Computed values

Formula, System, Theory, Remark, Formation energy in the +3 charge state with the Fermi level at the valence band maximum [eV], Formation energy in the +2 charge state with the Fermi level at the valence band maximum [eV], Formation energy in the +1 charge state with the Fermi level at the valence band maximum [eV], Formation energy in the 0 charge state with the Fermi level at the valence band maximum [eV], Formation energy in the -1 charge state with the Fermi level at the valence band maximum [eV], Formation energy in the -3 charge state with the Fermi level at the valence band maximum [eV]
α-GeTe, "tantalum replacing germanium, growth conditions chosen to minimise the dopant's formation energy, chemical potentials of -1.33 eV (Ta) and 0 eV (Ge) referenced to the elements", r2SCAN+rVV10 with HSE06 band edges, not checked against measurements, 1.69, 1.87, 2.07, 2.63, 3.08, 4.93